DFT results

| crystal | system | method | effective coordination of O atoms | d_mean(O), bond length [Å] |
|---|---|---|---|---|
| Mg-substituted polar orthorhombic Hf₀.₇₅Zr₀.₂₅O₂ with Mg on 3.12% of cation sites and 1.56% of the O sites vacant to compensate it | relaxed lattice parameters and positions (zero stress), one Hf₂₃Zr₈MgO₆₃ SQS, no configurational averaging | r2SCAN+rVV10 | 3.4 | 2.130 |